Calculated properties

W(110) (clean surface), tetrakis(dimethylamido)hafnium adsorbed on a full inhibitor layer of HCOOH (bound by HCOOH → CHO2* + ½ H2; 7.4 per nm²), supercell area 1.48 nm², p_gas = 10 Pa
functional: transition-state theory on r2SCAN+rVV10
remark: not checked against measurements; with estimated vibrations
common logarithm of the fraction of sites occupied by the intact molecule at equilibrium at 250 °C, disregarding reactions: -7.1

bare TiN(100), TiI4 adsorbed, 1.16 nm² cell, gas at 10 Pa
functional: transition-state theory on rev-vdW-DF2//r2SCAN+rVV10
remark: not checked against measurements
common logarithm of the fraction of sites occupied by the intact molecule at equilibrium at 250 °C, disregarding reactions: 0.0

amorphous SiO2 with 4.1 OH per nm², pentakis(dimethylamido)tantalum adsorbed on a full inhibitor layer of bis(dimethylamino)dimethylsilane (bound by SiMe2(NMe2)2 + H* → SiC4H12N* + C2H7N; 2.1 per nm²), 1.45 nm² cell, gas at 10 Pa
functional: transition-state theory on ωB97M-V//r2SCAN+rVV10
remark: not checked against measurements; one patch of a glass that a learned potential made; the slab has a lower form; with estimated vibrations
common logarithm of the fraction of sites occupied by the intact molecule at equilibrium at 250 °C, disregarding reactions: -7.9

Ru(0001) (clean surface), TiBr4 adsorbed, supercell area 1.01 nm², p_gas = 10 Pa
functional: transition-state theory on rev-vdW-DF2//r2SCAN+rVV10
remark: this method missed its lab check on desorption; the adsorbed molecule has a nearly broken bond
common logarithm of the fraction of sites occupied by the intact molecule at equilibrium at 250 °C, disregarding reactions: 0.0

amorphous Al2O3 with 7.2 OH/nm², butyl(dimethylamino)dimethylsilane adsorbed, supercell area 2.22 nm², p_gas = 10 Pa
functional: transition-state theory on ωB97M-V//r2SCAN+rVV10
remark: not checked against measurements; one patch of a glass that a learned potential made; the slab has a lower form
common logarithm of the fraction of sites occupied by the intact molecule at equilibrium at 250 °C, disregarding reactions: -3.1

amorphous Si3N4 with 4.3 NH2 and 4.3 NH per nm², AlCl3 adsorbed, 1.16 nm² cell, gas at 10 Pa
functional: transition-state theory on ωB97M-V//r2SCAN+rVV10
remark: not checked against measurements; one patch of a glass that a learned potential made; the slab has a lower form
common logarithm of the fraction of sites occupied by the intact molecule at equilibrium at 250 °C, disregarding reactions: 0.0

Mo(110) (clean surface), pyridine adsorbed, supercell area 1.12 nm², p_gas = 10 Pa
functional: transition-state theory on r2SCAN+rVV10
common logarithm of the fraction of sites occupied by the intact molecule at equilibrium at 250 °C, disregarding reactions: 0.0

amorphous HfO2 with 6.7 OH/nm², pivalic acid adsorbed, supercell area 1.19 nm², p_gas = 10 Pa
functional: transition-state theory on rev-vdW-DF2//r2SCAN+rVV10
remark: not checked against measurements; one patch of a glass that a learned potential made
common logarithm of the fraction of sites occupied by the intact molecule at equilibrium at 250 °C, disregarding reactions: -1.5

Cu(111) (clean surface), RuO4 adsorbed on a full inhibitor layer of 3-hexyne (bound by hexyne → C6H9* + ½ H2; 2.7 per nm²), less one molecule per cell,, supercell area 1.48 nm², p_gas = 10 Pa
functional: transition-state theory on optB88-vdW//r2SCAN+rVV10
remark: not checked against measurements; with estimated vibrations
common logarithm of the fraction of sites occupied by the intact molecule at equilibrium at 250 °C, disregarding reactions: 0.0

amorphous TiO2 with 4.1 OH per nm², carrying the product of O-H* + MoCl5 → O-MoCl4* + HCl, H2 adsorbed, 1.46 nm² cell, gas at 10 Pa
functional: transition-state theory on HSE06-D3(BJ)//r2SCAN+rVV10
remark: not checked against measurements; one patch of a glass that a learned potential made
common logarithm of the fraction of sites occupied by the intact molecule at equilibrium at 250 °C, disregarding reactions: -7.7

Cu2O(100) with 5.6 bridging OH/nm² (model of native copper oxide), dichlorobis(cyclopentadienyl)hafnium adsorbed, supercell area 1.43 nm², p_gas = 10 Pa
functional: transition-state theory on optB88-vdW//r2SCAN+rVV10
remark: not checked against measurements
common logarithm of the fraction of sites occupied by the intact molecule at equilibrium at 250 °C, disregarding reactions: -4.0

amorphous Ta2O5 with 4.7 OH/nm², MoO2Cl2 adsorbed on a full inhibitor layer of aniline (bound by aniline + OH* → C6H6N* + H2O; 3.9 per nm²), less one molecule per cell,, supercell area 1.27 nm², p_gas = 10 Pa
functional: transition-state theory on r2SCAN+rVV10
remark: not checked against measurements; one patch of a glass that a learned potential made; the slab has a lower form; with estimated vibrations
common logarithm of the fraction of sites occupied by the intact molecule at equilibrium at 400 °C, disregarding reactions: -8.8